O$_4$Y$_2$ (space group C2/m), temperature: 300, mass of: O, mass: 89.0
functional: Boltzmann equation in the hybrid HSE06, with O's mass set to 89
mean lattice thermal conductivity at 300 K by the Boltzmann equation in HSE06, with one element's mass changed: 9.93 W/(m K)
lattice thermal conductivity in its best direction at 300 K by the Boltzmann equation in HSE06, with one element's mass changed: 10.22 W/(m K)
lattice thermal conductivity in its worst direction at 300 K by the Boltzmann equation in HSE06, with one element's mass changed: 9.41 W/(m K)
ratio of the best direction's lattice thermal conductivity to the worst's at 300 K by the Boltzmann equation in HSE06, with one element's mass changed: 1.09
mean lattice thermal conductivity with one isotope of each element at 300 K by the Boltzmann equation in HSE06, with one element's mass changed: 9.95 W/(m K)
mean width of the phonons, as a share of their frequency, at 300 K by the Boltzmann equation in HSE06, with one element's mass changed: 1.18 %

GeMgNa$_2$O$_4$ (space group Pc), temperature: 300, mass of: Na, mass: 69.0
functional: Boltzmann equation in the hybrid HSE06, with Na's mass set to 69
mean lattice thermal conductivity at 300 K by the Boltzmann equation in HSE06, with one element's mass changed: 5.09 W/(m K)
lattice thermal conductivity in its best direction at 300 K by the Boltzmann equation in HSE06, with one element's mass changed: 5.72 W/(m K)
lattice thermal conductivity in its worst direction at 300 K by the Boltzmann equation in HSE06, with one element's mass changed: 4.59 W/(m K)
ratio of the best direction's lattice thermal conductivity to the worst's at 300 K by the Boltzmann equation in HSE06, with one element's mass changed: 1.25
mean lattice thermal conductivity with one isotope of each element at 300 K by the Boltzmann equation in HSE06, with one element's mass changed: 5.10 W/(m K)
mean width of the phonons, as a share of their frequency, at 300 K by the Boltzmann equation in HSE06, with one element's mass changed: 2.70 %

BeSe$_2$Zn (space group I$\bar{4}$2d), temperature: 300, grain: 20, mass of: Be, mass: 65.4
functional: Boltzmann equation in the hybrid HSE06, with Be's mass set to 65.4
mean lattice thermal conductivity at 300 K by the Boltzmann equation in HSE06, with one element's mass changed: 18.35 W/(m K)
lattice thermal conductivity in its best direction at 300 K by the Boltzmann equation in HSE06, with one element's mass changed: 18.61 W/(m K)
lattice thermal conductivity in its worst direction at 300 K by the Boltzmann equation in HSE06, with one element's mass changed: 17.82 W/(m K)
ratio of the best direction's lattice thermal conductivity to the worst's at 300 K by the Boltzmann equation in HSE06, with one element's mass changed: 1.04
mean lattice thermal conductivity with one isotope of each element at 300 K by the Boltzmann equation in HSE06, with one element's mass changed: 19.28 W/(m K)
mean width of the phonons, as a share of their frequency, at 300 K by the Boltzmann equation in HSE06, with one element's mass changed: 0.57 %

ordered MgSe$_{0.2}$S$_{0.8}$ (space group I4/mmm), temperature: 300, mass of: Se, mass: 32.1
functional: Boltzmann equation in the hybrid HSE06, with Se's mass set to 32.1
mean lattice thermal conductivity at 300 K by the Boltzmann equation in HSE06, with one element's mass changed: 8.45 W/(m K)
lattice thermal conductivity in its best direction at 300 K by the Boltzmann equation in HSE06, with one element's mass changed: 8.98 W/(m K)
lattice thermal conductivity in its worst direction at 300 K by the Boltzmann equation in HSE06, with one element's mass changed: 7.38 W/(m K)
ratio of the best direction's lattice thermal conductivity to the worst's at 300 K by the Boltzmann equation in HSE06, with one element's mass changed: 1.22
mean lattice thermal conductivity with one isotope of each element at 300 K by the Boltzmann equation in HSE06, with one element's mass changed: 8.61 W/(m K)
mean width of the phonons, as a share of their frequency, at 300 K by the Boltzmann equation in HSE06, with one element's mass changed: 2.17 %